First-principles data

Task: estimate the r2SCAN+D4 result for GeNb3Te6 (Pnma) (remark: the magnetic order is undecided).
Answer: magnetic moment 0.00 μB/atom

Q: What does r²SCAN give for TiMnPt2 (P4/mmm)?
A: The magnetic moment is 0.16 μB/atom.

Q: What does r2SCAN+rVV10 give for Ag2HgGeTe2Se2 (C2, #5)?
A: The magnetic moment is 0.00 μB/atom.

Task: estimate the r²SCAN result for HfTi2N (C2/m, #12).
Answer: magnetic moment 0.00 μB/atom